Calculated properties

formula, space group, case, theory, remark, result
4H-SiC, P63mc, "Na on C's site, 4H polytype, hexagonal (h) C site, charge +2, 1 unpaired electron, Na relaxed off the site, like an interstitial beside a vacancy, no free-carrier scattering, averaged over directions", PBEsol (partly with r²SCAN force constants) + T-matrix and Boltzmann transport, "the same calculation in r2SCAN missed its lab check on dopants that give free carriers; the defect's scattering is probably a little low; leaves out scattering by the defect's spin or reorientation; may not be converged in the phonon mesh; rough, as it's largely extrapolated to long waves; from a small supercell, whose images affect the defect strongly; rough, as a distortion around the defect is nearly unstable; sensitive to a small gap between the defect's levels", lattice thermal conductivity at 300 K (1e21 defects/cm³) 45.2 W/(m K)
IGZO, "R3m, No. 160", "boron interstitial defect, ordered approximant, 1e20 defects/cc, each with charge +3, excl. free-carrier scattering, directional avg.", HSE06 (partly with r²SCAN force constants) + T-matrix and Boltzmann transport, "the same calculation in r2SCAN missed its lab check on dopants that give free carriers; the defect's scattering is probably a little low; the real, disordered material conducts heat much less well", lattice thermal conductivity at 300 K (free paths limited by boundaries to 20 nm) 4.26 W/(m K); lattice thermal conductivity at 300 K (free paths limited by boundaries to 100 nm) 6.26 W/(m K); lattice thermal conductivity at 300 K (free paths limited by boundaries to 1000 nm) 9.39 W/(m K)